Computed values

LiO₃Cl (P2₁/m) was studied in DFT (PBEsol), where its density equals 2.273 g cm⁻³, its mean nearest-neighbour distance equals 1.607 Å, its unit-cell parameter a equals 4.236 Å, its b lattice parameter equals 5.488 Å, its length of lattice vector c equals 5.794 Å and its ∠(a, c) of the conventional cell equals 101.4 °. Experiment gives LiO3Cl (phase not stated) a density of 2.631 g/cm³ (293 K). MgZnO₂ (Fd3̄m) was studied in SevenNet-l3i5 (machine-learned potential), where its relative energy E_rel (reference: R3̄m ordering) equals 0.129 meV per atom. Within vdW-DF-cx, ScGe₂SbTe₅ (P3m1) is found to have an electron band mass of 0.31 m₀. CaSrHf2O6 (P4/mmm) (at 3 GPa) was studied in BLYP, where its calculated bandgap equals 3.7 eV. Within HSE06@PBE, InAlSb₂ (P4̄m2) (+3% shear strain between [001] and [110]) is found to have a calculated bandgap of 1.2 eV. Within MACE-MPA-0 (machine-learned potential), NbMo (Pm3̄m) is found to have an average volume per atom of 17 Å³ per atom. Within r2SCAN meta-GGA, InGa₃Al₂P₆ (Cm) is found to have a formation enthalpy of -0.5 eV atom⁻¹. Within DFT (PBE), K2TaNbO6 (P4mm) is found to have an average volume per atom of 13 Å³ per atom. Within DFT-LDA, an ultrathin sheet of indium(III) telluride (In₂Te₃) (+0.75% biaxial strain in its plane) is found to have a mean nearest-neighbour distance of 2.891 Å, an out-of-plane distance between the outermost atoms of 6.897 Å, a smallest first-neighbour distance of tellurium of 2.839 Å and a longest Te bond length in the first coordination shell of 3.098 Å. Within DFT (PBE), NbWS₂Se₂ (P3m1) (-1.6% biaxial strain in the (0001) plane) is found to have a N(E) within ~0.2 eV of EF of 0.453 states/eV per atom. Within AM05, L12 Ni₃Ge (at 8 GPa) is found to have an average volume per atom of 11 Å³ per atom. Within rev-vdW-DF2, boron nitride (BN) (Fmm2) is found to have a directional harmonic mean hole mass ⟨1/mh*⟩⁻¹ of 0.932 m₀. Sn3SiGe4 (Cm) (+0.5% biaxial strain in the (001) plane) was studied in MACE-MPA-0 (machine-learned potential), where its average volume per atom equals 28 Å³ per atom. Within DFT (PBE), In₃PAsSb (Imm2) (+0.75% biaxial strain in the (100) plane) is found to have a unit-cell parameter a of 4.409 Å, a b lattice parameter of 4.465 Å, a length of lattice vector c of 18.89 Å, a density of 5.109 g cm⁻³, a mean nearest-neighbour distance of 2.688 Å and a smallest first-neighbour distance of antimony of 2.826 Å. Within DFT (PBE), ScY₂AlO₆ (R3) is found to have a calculated bandgap of 4.7 eV. manganese (Mn) (Im3̄m) was studied in MACE-MPA-0 (machine-learned potential) (remark: not the ground state), where its modulus of rigidity (Hill average) equals 77.22 GPa, its polycrystalline Young's modulus (Hill) equals 189.3 GPa, its single-crystal elastic constant C11 equals 161.3 GPa, its single-crystal elastic constant C12 equals 91.63 GPa and its single-crystal elastic constant C44 equals 130.5 GPa. Measurements on Mn (I-43m) find a shear modulus of 76 GPa and a Young's modulus of 191 GPa (293 K, annealed).